We ran r2SCAN+rVV10 on the reaction Ru(tmm)(CO)3 → C7H5O3Ru* + H* (by C-H scission; Ru(tmm)(CO)3 = tricarbonyl(trimethylenemethane)ruthenium) at a full inhibitor layer of hexanethiol (bound by HexSH → C6H13S* + ½ H2; 5.7 per nm²) on bare ruthenium(0001) (1.57 nm² of surface per supercell) (remark: not checked against measurements; from a constrained structure, not a true saddle; the inhibitors move aside, over an unknown barrier) and found that its apparent activation energy relative to the separated reactants is 3.37 eV, its barrier height measured from the adsorbed state is 3.69 eV and its ΔETS = ETS(with inhibitor) − ETS(without inhibitor), best site on each surface is 7.00 eV.
We ran rev-vdW-DF2//r2SCAN+rVV10 on the reaction O-[C5H13O2Si]* + HfCl4 → O-HfCl3* + [C5H13O2Si]Cl at a full inhibitor layer of trimethoxy(propyl)silane (bound by Si(nPr)(OMe)3 + H* → SiC5H13O2* + CH4O; 2.8 per nm²) on amorphous SiO2 with 4.1 OH per nm² (1.45 nm² cell) (remark: not checked against measurements; one patch of a glass that a learned potential made; the slab has a lower form) and found that its apparent activation energy relative to the separated reactants is 2.01 eV, its barrier height measured from the adsorbed state is 2.79 eV and its energy of the separated products relative to the separated reactants is -0.09 eV.
We ran r2SCAN+rVV10 on the reaction N-H* + Ru(tmm)(CO)3 → N-Ru(CO)3(tmm·H)* (Ru(tmm)(CO)3 = tricarbonyl(trimethylenemethane)ruthenium) at a full inhibitor layer of acetic acid (bound by AcOH + NH2* → C2H3O2* + NH3; 4.3 per nm²) on amorphous Si₃N₄ film surface with NH₂ and NH site densities of 4.3 and 4.3 nm⁻², respectively (1.16 nm² of surface per supercell) (remark: not checked against measurements; its edge-sharing tetrahedra may be unusually reactive; one patch of a glass that a learned potential made; other bonds change too; the slab has a lower form) and found that its apparent activation energy relative to the separated reactants is 1.96 eV, its barrier height measured from the adsorbed state is 2.61 eV, its ΔETS = ETS(with inhibitor) − ETS(without inhibitor), best site on each surface is 1.58 eV and its energy change of reaction from isolated reactants to adsorbed products is 0.88 eV.